r²SCAN predicts that an O atom (bonded to 2 In and 1 Zn; 2.76 Å from the defect) at an O vacancy with one H 2.1 Å away (charge -1; as H on metal; the missing O was bonded to 3 In and 1 Zn; the metals nearest to the vacant site are Zn at 1.7 Å, In at 1.7 Å, In at 2.1 Å, In at 2.6 Å and Zn at 3.6 Å) in amorphous mixed oxide of indium, gallium and zinc in the atomic proportions 2:1:2 (remark: not checked against measurements; a learned potential made the glass; it may ionize in a larger cell; metals trap two of the electrons, and in HSE06 such forms are almost never as stable as charge +1; without the cell's charged background, about 0.2 eV higher per unit of positive charge; with the core hole its sign may differ) has an initial-state ΔBE(O 1s) vs. the O mean in the defect-free film of -0.46 eV and an initial-state O 1s core-level shift (CLS) from the same atom's binding energy in the pristine structure of -0.30 eV.
r2SCAN with half a core hole gives an O atom (of a hydroxyl; neighbours Zn at 1.99 Å (which has 4 O), Zn at 2.07 Å (4 O), In at 2.17 Å (5 O); H at 1.022 Å; 1.02 Å from the defect) at interstitial H (charge +1; as a hydroxyl; nearest metals Zn at 2.4 Å, Zn at 2.5 Å, Zn at 2.5 Å, Zn at 2.6 Å and In at 2.7 Å) in amorphous ternary oxide containing indium and zinc in a mole ratio of 1 to 5 (remark: such values missed their lab check; a learned potential made the glass) an O K-edge absorption onset shift relative to the same atom without the defect of 1.51 eV and an O K-edge XAS spectral centroid relative to that of the same atom in the absence of the defect of 1.56 eV.
DD-PBE0 on HSE06 geometries predicts that a defect pair of Zr at the Hf position and Al at the Hf position in m-hafnium oxide (charge 0, spin 1/2, about C1 symmetry, nucleus: O with 1 Al at 1.85 Å and 2 Hf at 2.04 to 2.13 Å, 2.65 Å from the atom with the most spin) (remark: a lower, rearranged state exists) has a ¹⁷O isotropic hyperfine coupling constant of -7.05 MHz, an anisotropic ¹⁷O hyperfine coupling constant b (A∥ = a + 2b) of -6.69 MHz, an oxygen-17 quadrupole coupling constant (QCC) of -1.08 MHz and a Voronoi atomic spin population ρ of 0.037 electrons.
GGA-PBEsol predicts that the band of the bend of CH bonded to two C and Co (the 2nd highest in wavenumber of 6 such; one mode per cell) at the reacting site after the step CoCp(CO)2 → Co(C5H5)(CO)* + CO* on clean (111) surface of iridium (1.0 nm² cell) (remark: not checked against measurements; the product may have lower forms) has an I_IR per cell (E ⊥ surface) of 0.0 km/mol.
transition-state theory on HSE06//r2SCAN+rVV10 with r2SCAN+rVV10's prefactor predicts that a single Ag adatom on monolayer WS2 (remark: the same calculation in r2SCAN+rVV10 missed its lab check on barriers; only a scale, as the barrier is under 3 kT) has a Γ_hop per path in the easiest direction at 25 °C of 1.8e+11 s⁻¹, a Γ_hop per path in the easiest direction at 100 °C of 2.4e+11 s⁻¹, a Γ_hop per path in the easiest direction at 250 °C of 3.4e+11 s⁻¹ and a Γ_hop per path in the easiest direction at 400 °C of 4.2e+11 s⁻¹.
r2SCAN+rVV10//rev-vdW-DF2 predicts that (CH3)2NNH2* → N(CH3)2* + NH2* on NH/Mo(110) (NH precoverage = 10.7 nm⁻²) (1.12 nm² cell) (remark: the same calculation in rev-vdW-DF2 missed its lab check on clean surfaces' barriers; further bonds break past the saddle) has a forward barrier E_a,fwd, referenced to the adsorbed reactant of 0.74 eV.
HSE06 (relaxed in HSE06) gives F on O's site in amorphous InGaZnO4 of low density (5.24 g/cm³) (at an O site originally bonded to Zn at 1.99 Å, Zn at 2.00 Å, In at 2.05 Å, In at 2.16 Å, Fermi level at the conduction band minimum, against ½F2 and ½O2) (remark: a learned potential made the glass; not checked against measurements; one site in one model; includes a lasting rearrangement of the glass) a defect formation energy E^f[X^q] for q = +1 of -1.07 eV.
ωB97M-V//r2SCAN+rVV10 gives the etch reaction CaO(s) + 2 HCl(g) + NH3(g) → CaCl2(NH3)(g) + H2O(g) of crystalline CaO (Fm-3m) (remark: only r2SCAN+rVV10 has a lab check's verdict) an energy change of the overall reaction per etched atom of -0.15 eV.
r2SCAN+rVV10//rev-vdW-DF2 predicts that the reaction CH2CCC* → CH2C* + C2* on Co/Si-terminated CoSi2(110) (remark: not checked against measurements) has a ΔE of reaction with adsorbates at infinite separation of 0.79 eV.
r²SCAN predicts that a defect pair of F at an interstitial site and P at the N position in wurtzite gallium nitride (P6_3mc) (charge +1, Cs symmetry, local vibrational mode: the 4th highest of 4, shared by the defect's F and P, in a phonon gap) has a fraction of the mode's kinetic energy localized on the defect's F atom of 0.44, a fraction of the mode's kinetic energy localized on the defect's P atom of 0.25, a fraction of the mode's kinetic energy on a Ga atom 1.94 Å from the defect's F atom of 0.17, a fraction of the mode's kinetic energy on a Ga atom 2.22 Å from the defect's P atom of 0.03, a fraction of the mode's kinetic energy on a Ga atom 2.21 Å from the defect's P atom of 0.03 and an angle of the mode eigenvector to the crystallographic c axis at the defect's fluorine atom of 49 °.
HSE06 on r2SCAN geometries gives an O atom (bonded to 4 In at 2.12 to 2.37 Å) in amorphous mixed oxide of indium, gallium and zinc in the atomic proportions 3:1:1 (defect-free, quenched sample 7) (remark: such values missed their lab check; a learned potential made the glass) a ¹⁷O quadrupolar coupling constant C_Q of -2.23 MHz.
HSE gives near-interfacial O_i defect in an a-HfO2/a-Al2O3 stack (0.9 Å into the amorphous HfO2 from interface 1, bonded to 1 Hf + 1 O at charge +2, bonded to 2 Al + 1 Hf at charge -2) (remark: one site in one model; includes a wider rearrangement of the stack; not converged with the cell's size; this method missed its lab check) a disproportionation energy U_eff for 2 D^q → D^(q+1) + D^(q−1), q = +1 of 0.63 eV.
HSE gives Au at the In position in ordered In0.25Al0.75P (P-43m) (an ordered alloy) (remark: spin-orbit coupling matters here, and is left out; less sure for a partly filled d or f shell; the host's gap may be too narrow) a (+/0) thermodynamic transition level above the valence band edge of 0.25 eV, a (+/0) thermodynamic transition level below the conduction band edge of 2.15 eV, a (0/-) thermodynamic transition level above the valence band edge of 0.91 eV, a (0/-) thermodynamic transition level below the conduction band edge of 1.49 eV, a (-/2-) thermodynamic transition level above the valence band edge of 1.35 eV and a (-/2-) thermodynamic transition level below the conduction band edge of 1.05 eV.
r²SCAN predicts that a defect pair of O at an interstitial site and substitutional In in diamond cubic silicon (Fd-3m) (net spin 1 μB at charge 0 and 0 μB at charge -1) (remark: the pair isn't bound at some charges; one vibration describes it poorly; from an extrapolated curve; such values missed their lab check) has a mean number of phonons emitted (Huang–Rhys factor) on relaxing in charge state 0 from the charge -1 geometry of 7.9.
HSE gives a defect pair of N at the O position and La at the Zr position in zircon (ZrSiO4) (in its lowest form at each charge) (remark: the pair may not be bound; not checked against measurements) a (-/2-) thermodynamic transition level above the valence band edge of 2.92 eV, a rate of change with pressure of E_T − E_V for the (-1/-2) level of 11 meV/GPa and a pressure coefficient of the (-1/-2) transition level relative to the conduction band, as depth below the CBM of 17 meV/GPa.
transition-state theory on PBEsol predicts that a single C adatom on Ru(10-10) (remark: the same calculation in r2SCAN+rVV10 missed its lab check on barriers) has a Γ_hop per path in the easiest direction at 25 °C of 0.19 s⁻¹, a Γ_hop per path in the easiest direction at 100 °C of 100 s⁻¹, a Γ_hop per path in the easiest direction at 250 °C of 130000 s⁻¹ and a Γ_hop per path in the easiest direction at 400 °C of 7e+06 s⁻¹.